crystal & case & functional & remark & result \\
\hline
neutral Be atom interacting with a neutral Xe atom in vacuum & lowest-energy state found, separate α and β spatial orbitals & scalar-relativistic LDA & unlike r2SCAN's & N↑ − N↓ at 1 Å separation 0.00; N↑ − N↓ at 1.1 Å separation 0.00; N↑ − N↓ at 1.6 Å separation 0.00 \\
an isolated pair of neutral Co and W atoms & lowest electronic state found, spin-unrestricted & scalar-relativistic r²SCAN & - & N↑ − N↓ at 0.7 Å separation 5; N↑ − N↓ at 0.8 Å separation 3; N↑ − N↓ at 0.9 Å separation 3; N↑ − N↓ at 1 Å separation 3; N↑ − N↓ at 1.1 Å separation 3; N↑ − N↓ at 1.2 Å separation 3 \\
neutral H atom interacting with a neutral Pt atom in vacuum & lowest-energy state found, separate α and β spatial orbitals & scalar-relativistic r²SCAN & - & N↑ − N↓ at 0.3 Å separation 1; N↑ − N↓ at 0.35 Å separation 1; N↑ − N↓ at 0.4 Å separation 1; N↑ − N↓ at 0.45 Å separation 1; N↑ − N↓ at 0.5 Å separation 1; N↑ − N↓ at 0.6 Å separation 1 \\
an isolated pair of neutral Kr and Nb atoms & lowest electronic state found, spin-unrestricted & scalar-relativistic PBE0 & unlike r2SCAN's & N↑ − N↓ at 0.6 Å separation 1; N↑ − N↓ at 0.7 Å separation 1; N↑ − N↓ at 1.6 Å separation 3 \\